Simulation summary

We ran RPBE on rescaled r2SCAN geometries on a free-standing [100] NW (diameter 0.8 nm) of TaAs (I4₁md, #109) (Ta₅As₅ per period, 10 atoms in total) (remark: not checked against measurements) and found that its excess energy over the bulk crystal (0 K) is 0.701 eV/atom and its excess energy per nominal surface area (0 K) is 1.27 J/m².
We ran RPBE on rescaled r2SCAN geometries on a freestanding 1.15-nm-thick (111)-oriented thin film of Al (Fm-3m, #225) (thickness of 5 atomic planes) (remark: not checked against measurements) and found that its excess energy over the bulk crystal (0 K) is 0.136 eV/atom and its excess energy per nominal surface area (0 K) is 0.76 J/m².
We ran RPBE on rescaled r2SCAN geometries on a free-standing [110] NW (diameter 0.57 nm) of AlIr (Pm-3m, #221) (Al₄Ir₄ per period, 8 atoms in total) (remark: not checked against measurements) and found that its excess energy over the bulk crystal (0 K) is 1.455 eV/atom and its excess energy per nominal surface area (0 K) is 2.41 J/m².
We ran PBEsol on a freestanding 0.73-nm-thick (111)-oriented thin film of AlCo (Pm-3m, #221) (atomic layers: 9, termination: Al on both faces) (remark: not checked against measurements) and found that its excess energy over the bulk crystal (0 K, surplus atoms referred to Al metal) is 0.382 eV/atom and its excess energy per nominal surface area (0 K, surplus atoms referred to Al metal) is 2.00 J/m².
We ran RPBE on rescaled r2SCAN geometries on a free-standing [10-10] NW (diameter 0.45 nm) of NbSi₂ (P6₂22, #180) (Nb₃Si₆ per period, 9 atoms in total) (remark: not checked against measurements; partly reconstructed from the ideal cut) and found that its excess energy over the bulk crystal (0 K) is 1.496 eV/atom and its excess energy per nominal surface area (0 K) is 1.81 J/m².
When a free-standing 0.9 nm thick (010) film of TiSi2 (Cmcm) (6 atomic layers, both faces Si-terminated and cut 1.99 Å above the next Ti layer) is calculated with PBEsol on rescaled r2SCAN geometries (remark: not checked against measurements), the excess energy over the bulk crystal (0 K, surplus atoms referred to diamond Si) is 0.349 eV/atom and the excess energy per nominal surface area (0 K, surplus atoms referred to diamond Si) is 1.80 J/m².
When a free-standing 1.14 nm thick (110) film of NiSi2 (Fm-3m) (6 atomic layers) is calculated with r²SCAN (remark: not checked against measurements), the excess energy over the bulk crystal (0 K) is 0.171 eV/atom and the excess energy per nominal surface area (0 K) is 1.21 J/m².
We ran PBEsol on rescaled r2SCAN geometries on a free-standing [110] NW (diameter 0.96 nm) of NbAs (I4₁md, #109) (Nb₁₀As₁₀ per period, 20 atoms in total) (remark: not checked against measurements; partly reconstructed from the ideal cut) and found that its excess energy over the bulk crystal (0 K) is 0.898 eV/atom and its excess energy per nominal surface area (0 K) is 1.98 J/m².
When a freestanding 1.81-nm-thick (110)-oriented thin film of MoSi₂ (I4/mmm, #139) (thickness of 8 atomic planes) is calculated with PBEsol on rescaled r2SCAN geometries (remark: not checked against measurements), the excess energy over the bulk crystal (0 K) is 0.225 eV/atom and the excess energy per nominal surface area (0 K) is 2.45 J/m².
When a free-standing 0.6 nm diameter [111] nanowire of Mo (Im-3m) (5 atoms per repeat) is calculated with PBEsol on rescaled r2SCAN geometries (remark: not checked against measurements), the excess energy over the bulk crystal (0 K) is 2.141 eV/atom and the excess energy per nominal surface area (0 K) is 3.36 J/m².
We ran r²SCAN on a free-standing 0.61 nm thick (111) film of CoSi2 (Fm-3m) (6 atomic layers, both faces Si-terminated and cut 0.77 Å above the next Co layer) (remark: not checked against measurements) and found that its excess energy over the bulk crystal (0 K) is 0.410 eV/atom and its excess energy per nominal surface area (0 K) is 1.61 J/m².
When a freestanding 0.73-nm-thick (100)-oriented thin film of RuSi (Pm-3m, #221) (atomic layers: 5, termination: Si on both faces) is calculated with r²SCAN (remark: not checked against measurements; magnetic here, unlike the bulk, perhaps spuriously), the excess energy over the bulk crystal (0 K, surplus atoms referred to diamond Si) is 0.486 eV/atom and the excess energy per nominal surface area (0 K, surplus atoms referred to diamond Si) is 2.29 J/m².
When a freestanding 0.4-nm-thick (0001)-oriented thin film of Co (P6₃/mmc, #194) (thickness of 2 atomic planes) is calculated with PBEsol (remark: not checked against measurements), the excess energy over the bulk crystal (0 K) is 0.801 eV/atom and the excess energy per nominal surface area (0 K) is 2.46 J/m².
When a free-standing 1.02 nm diameter [110] nanowire of Cu (Fm-3m) (18 atoms per repeat) is calculated with r²SCAN (remark: not checked against measurements), the excess energy over the bulk crystal (0 K) is 0.501 eV/atom and the excess energy per nominal surface area (0 K) is 1.79 J/m².
When a freestanding 1.28-nm-thick (0001)-oriented thin film of WC (P-6m2, #187) (atomic layers: 9, termination: W on both faces) is calculated with RPBE on rescaled r2SCAN geometries (remark: not checked against measurements), the excess energy over the bulk crystal (0 K, surplus atoms referred to W metal) is 0.324 eV/atom and the excess energy per nominal surface area (0 K, surplus atoms referred to W metal) is 3.14 J/m².
When a free-standing 0.78 nm diameter [110] nanowire of Al3Sc (Pm-3m) (16 atoms per repeat, as Al12Sc4) is calculated with r²SCAN (remark: not checked against measurements; magnetic here, unlike the bulk, perhaps spuriously), the excess energy over the bulk crystal (0 K) is 0.846 eV/atom and the excess energy per nominal surface area (0 K) is 1.54 J/m².
We ran PBEsol on rescaled r2SCAN geometries on a free-standing 0.63 nm diameter [2-1-10] nanowire of Os (P63/mmc) (6 atoms per repeat) (remark: not checked against measurements) and found that its excess energy over the bulk crystal (0 K) is 2.234 eV/atom and its excess energy per nominal surface area (0 K) is 4.01 J/m².
We ran PBEsol on rescaled r2SCAN geometries on a free-standing 0.39 nm thick (001) film of WSi2 (I4/mmm) (3 atomic layers, both faces Si-terminated and cut 1.29 Å above the next W layer) (remark: not checked against measurements) and found that its excess energy over the bulk crystal (0 K) is 1.153 eV/atom and its excess energy per nominal surface area (0 K) is 2.69 J/m².
When a freestanding 0.94-nm-thick (110)-oriented thin film of Ta (Im-3m, #229) (thickness of 4 atomic planes) is calculated with PBEsol on rescaled r2SCAN geometries (remark: not checked against measurements), the excess energy over the bulk crystal (0 K) is 0.613 eV/atom and the excess energy per nominal surface area (0 K) is 2.58 J/m².
We ran r²SCAN on a free-standing [010] NW (diameter 1.28 nm) of NiSi (Pnma, #62) (Ni₁₈Si₁₈ per period, 36 atoms in total) (remark: not checked against measurements) and found that its excess energy over the bulk crystal (0 K) is 0.513 eV/atom and its excess energy per nominal surface area (0 K) is 2.21 J/m².
We ran PBEsol on rescaled r2SCAN geometries on a freestanding 0.24-nm-thick (111)-oriented thin film of Ag (Fm-3m, #225) (thickness of 1 atomic plane) (remark: not checked against measurements) and found that its excess energy over the bulk crystal (0 K) is 0.743 eV/atom and its excess energy per nominal surface area (0 K) is 0.84 J/m².
We ran PBEsol on rescaled r2SCAN geometries on a free-standing [110] NW (diameter 0.75 nm) of TiN (Fm-3m, #225) (Ti₇N₇ per period, 14 atoms in total) (remark: not checked against measurements) and found that its excess energy over the bulk crystal (0 K) is 0.925 eV/atom and its excess energy per nominal surface area (0 K) is 2.97 J/m².
When a free-standing [100] NW (diameter 0.78 nm) of ZrN (Fm-3m, #225) (Zr₉N₉ per period, 18 atoms in total) is calculated with r²SCAN (remark: not checked against measurements), the excess energy over the bulk crystal (0 K) is 0.772 eV/atom and the excess energy per nominal surface area (0 K) is 1.99 J/m².
When a freestanding 0.43-nm-thick (100)-oriented thin film of Mo₃Si (Pm-3n, #223) (3-layer slab, Mo/Si-terminated on both sides) is calculated with r²SCAN (remark: not checked against measurements; magnetic here, unlike the bulk, perhaps spuriously), the excess energy over the bulk crystal (0 K, surplus atoms referred to diamond Si) is 1.131 eV/atom and the excess energy per nominal surface area (0 K, surplus atoms referred to diamond Si) is 2.65 J/m².